rev-vdW-DF2 run on SbSe (C2/m) finished: DOS near E_F (about ±0.4 eV) = 0.221 states/eV per atom
PBEsol run on Y₂PdGa₇ (P4̄m2, tetragonal), neutral missing Ga atom (site 5 of 5), simulation box of 30 atoms finished: DOS near E_F (about ±0.4 eV) = 0.332 states/eV per atom
HSE06 run on Zr₅Sn₃Si (P6₃/mcm, hexagonal), neutral Si-on-Sn antisite defect, simulation box of 36 atoms finished: DOS near E_F (about ±0.4 eV) = 0.455 states/eV per atom
HSEsol run on Nb₅WC₃N₃ (P3m1, trigonal) finished: DOS near E_F (about ±0.4 eV) = 0.293 states/eV per atom
r2SCAN+D3(BJ) run on Mo5B2P (Fmmm) finished: DOS near E_F (about ±0.4 eV) = 0.604 states/eV per atom
HSE06 run on Cu₂HgSnSe₂Te₂ (C2, monoclinic), In on the Sn site, dopant: In, 16.7% finished: DOS near E_F (about ±0.4 eV) = 0.229 states/eV per atom
r2SCAN+D3(BJ)-ATM run on Mg₄IrPdGe₂ (P6̄m2, hexagonal), Sn on the Ge site (next to 3 Ir), dopant: Sn, 25% finished: DOS near E_F (about ±0.4 eV) = 0.187 states/eV per atom
HSEsol run on Ag₈Zn₂Ga (C2/m, monoclinic) finished: DOS near E_F (about ±0.4 eV) = 0.233 states/eV per atom
MGGAC run on CaC₆ (P6₃/mmc, hexagonal), B on the C site, dopant: B, 8.33% finished: DOS near E_F (about ±0.4 eV) = 0.192 states/eV per atom
rev-vdW-DF2 run on Ta₂Pt₂Se₅Te₃ (P3m1, trigonal), Br on the Se site (site 5 of 5), 1 in every 20 substituted finished: DOS near E_F (about ±0.4 eV) = 0.426 states/eV per atom
r²SCAN run on Ag₃AuIn₈ (P422, tetragonal) (remark: doubtful) finished: DOS near E_F (about ±0.4 eV) = 0.335 states/eV per atom
LDA run on Ti5Te4 (I4/m) finished: DOS near E_F (about ±0.4 eV) = 0.829 states/eV per atom